{"formula": "V2Ru", "sg": "C2/m", "xc": "r2SCAN", "volume [Å³ per atom]": 13}
{"formula": "Ba2ScTiO6", "sg": "Fm-3m", "xc": "OFR2", "volume [Å³ per atom]": 13}
{"formula": "ordered CrTe1.25Se0.75", "sg": "R3", "xc": "SevenNet-0 (machine-learned potential)", "volume [Å³ per atom]": 22}
{"formula": "HgMg3Se3Te", "sg": "P3m1", "xc": "PET-OMat-S+D3(BJ) (machine-learned potential)", "volume [Å³ per atom]": 28}